Calculated properties

YScGa2 in Amm2, no. 38 by DFT-HSE06 => transverse sound velocity vt of the polycrystalline aggregate 3.159 km s⁻¹, Debye temperature from elastic wave velocities 370.6 K
LaCo2Ga2B in P4/mmm by DFT-HSE06 => bulk modulus K 116 GPa
Ca3BrCl5 in Amm2, no. 38 by optB88-vdW (remark: doubtful) => harmonic average of the effective mass of holes over crystal directions 2.396 m₀
CrAg8 in I4/mmm, no. 139 by optB88-vdW => density of states N(E) averaged over approximately EF ± 0.2 eV 0.304 states/eV per atom, spin polarization near EF -13.18 %, largest atomic spin magnetic moment 3.883 μ_B
PtNiGe2Si2 in R-3m, no. 166 by HISS => density of states N(E) averaged over approximately EF ± 0.2 eV 0.248 states/eV per atom
In2Al3As3P2 in Imm2 by DFT-HSE06 => computed band gap 1.9 eV
La2Ni2Al in Immm, no. 71 by DFT-r2SCAN => enthalpy of formation -0.4 eV per atom
AcScWO6 in P312, no. 149 by DFT-PBEsol (remark: without LO-TO splitting) => maximum zone-center phonon frequency (no LO-TO splitting) 784 1/cm
GaSb3Se4Te2 in R3m, no. 160, (0001) plane strained biaxially by -0.8% by rev-vdW-DF2 => density of states N(E) averaged over approximately EF ± 0.2 eV 0.106 states/eV per atom
SrVZnF6 in P312, no. 149 by MACE-MPA-0+D3(BJ) (machine-learned potential) => bulk modulus K 72 GPa
Cs4Zn4AsP3 in Imm2, no. 44 by MACE-MPA-0 (machine-learned potential) => modulus of rigidity (Hill average) 22.69 GPa, VRH Young's modulus 55.09 GPa, frequency of the highest optical mode at Γ in the computed cell 289.1 1/cm, alloy formation enthalpy from the P63/mmc parent compounds CsZnP and CsZnAs 3.451 meV atom⁻¹, Voigt-Reuss-Hill Poisson ratio ν_VRH 0.214, longitudinal sound speed in the polycrystalline material 3.768 km s⁻¹
K2SrSnS4 in I-42m, no. 121, (001) plane strained biaxially by -4.5% by SevenNet-0+D3(BJ) (machine-learned potential) => V/N 24 Å³/atom